Calculated properties

DFT (PBEsol) run on AlGaN3Y (space group Cm, monoclinic) (remark: doubtful: it includes the strain energy of another functional's geometry) finished: formation energy from the elements = -1.16 eV/atom
DFT-LDA run on C3Mo3NbSi (space group Immm, orthorhombic) finished: formation energy from the elements = 0.24 eV/atom
DFT-LDA run on Pb3HfTi2O9 (space group Pm) (remark: doubtful: it includes the strain energy of another functional's geometry) finished: formation energy from the elements = -2.72 eV/atom
DFT-LDA run on InLa2 (space group P6_3/mmc, hexagonal) (remark: doubtful: it includes the strain energy of another functional's geometry) finished: formation energy from the elements = -0.37 eV/atom
r2SCAN meta-GGA run on MoSTaTe3 (space group P3m1, trigonal) (remark: doubtful: it includes the strain energy of another functional's geometry) finished: formation energy from the elements = -0.41 eV/atom
DFT (PBEsol) run on Co3Ge2Mo3Si (space group P-6, hexagonal) finished: formation energy from the elements = -0.27 eV/atom
DFT (PBEsol) run on ScBi2GaO6 (space group R3) finished: formation energy from the elements = -2.04 eV/atom
PET-OMat-S (machine-learned potential) run on LaLiSe8W2 (space group I-4, tetragonal) finished: formation energy from the elements = -0.60 eV/atom
SevenNet-0 (machine-learned potential) run on GaLiSe2 (space group R3m, rhombohedral) finished: formation energy from the elements = -0.83 eV/atom
LAK run on Al2B4N3P3 (space group Amm2, orthorhombic) (remark: doubtful: it includes the strain energy of another functional's geometry) finished: formation energy from the elements = -0.39 eV/atom
optB86b-vdW run on Ag3Au3Sn2 (space group P-6m2, hexagonal) (remark: doubtful: it includes the strain energy of another functional's geometry) finished: formation energy from the elements = -0.07 eV/atom
DFT (PBE) run on NiPb4Tb (space group Cmcm, orthorhombic) finished: formation energy from the elements = -0.09 eV/atom
r2SCAN meta-GGA run on O6PbPt2Sr (space group P-6m2, hexagonal) finished: formation energy from the elements = -1.20 eV/atom
PET-OMAD-S (machine-learned potential) run on CdPbTe2 (space group Cm, monoclinic) (remark: doubtful: it includes the strain energy of another functional's geometry) finished: formation energy from the elements = -0.20 eV/atom
DFT-LDA run on InV2CoH6 (space group Amm2) finished: formation energy from the elements = -0.06 eV/atom
r2SCAN meta-GGA run on O8Si2TiZr (space group P321, trigonal), P321 atomic arrangement with 0% mixed pairs finished: formation energy from the elements = -3.15 eV/atom
DFT (PBE) run on Ag3Al2Cu3 (space group Pmm2, orthorhombic) finished: formation energy from the elements = -0.06 eV/atom
DFT (PBEsol) run on CdCu2O4W (space group I4mm, tetragonal) finished: formation energy from the elements = -0.82 eV/atom
DFT (PBE) run on MoS8VW2 (space group Pmm2, orthorhombic) (remark: doubtful: it includes the strain energy of another functional's geometry) finished: formation energy from the elements = -0.83 eV/atom
DFT (PBE) run on Ho2NiPt7Si (space group Amm2, orthorhombic) finished: formation energy from the elements = -0.79 eV/atom
rev-vdW-DF2 run on AgCuIn (space group I4mm, tetragonal) finished: formation energy from the elements = 0.05 eV/atom
MACE-MPA-0 (machine-learned potential) run on C2GePb3 (space group P6_3mc, hexagonal) (remark: doubtful: it includes the strain energy of another functional's geometry) finished: formation energy from the elements = 1.11 eV/atom
DFT (PBE) run on ordered Hf0.75Ti0.25O2 (space group Pmmm, orthorhombic) (remark: doubtful: it includes the strain energy of another functional's geometry) finished: formation energy from the elements = -3.38 eV/atom
DFT (PBEsol) run on WGeSi2O8 (space group Pm) (remark: doubtful: it includes the strain energy of another functional's geometry) finished: formation energy from the elements = -2.29 eV/atom
PET-OMAD-S (machine-learned potential) run on ordered Ta0.5Nb0.5W (space group C2/m, monoclinic), C2/m atomic arrangement with 67% mixed pairs finished: formation energy from the elements = -0.03 eV/atom
DFT (PBE) run on C2TeZn5 (space group P-62m, hexagonal) finished: formation energy from the elements = 0.34 eV/atom
r2SCAN+rVV10 run on W2Mo2SeS7 (space group Cm) (remark: doubtful: it includes the strain energy of another functional's geometry) finished: formation energy from the elements = -0.96 eV/atom
PET-OMAD-S (machine-learned potential) run on GaMg6Sb (space group P-6m2, hexagonal) finished: formation energy from the elements = -0.12 eV/atom
DFT (PBE) run on AgNaO (space group P-43m, cubic) (remark: doubtful: it includes the strain energy of another functional's geometry) finished: formation energy from the elements = -0.58 eV/atom
DFT (PBE) run on InPb2Te5Y (space group P2_1, monoclinic) finished: formation energy from the elements = -0.64 eV/atom
PET-OMat-S (machine-learned potential) run on TaC (space group P63/mmc), started as NiAs type finished: formation energy from the elements = -0.30 eV/atom [lab value: TaC (Fm-3m): formation enthalpy = -34.6 kcal/mol (298 K)]
SevenNet-0 (machine-learned potential) run on Br2OPb2 (space group Cmmm, orthorhombic) finished: formation energy from the elements = -0.94 eV/atom [lab value: Br2OPb2 (phase not stated): formation enthalpy = -511.7 kJ/mol (298 K)]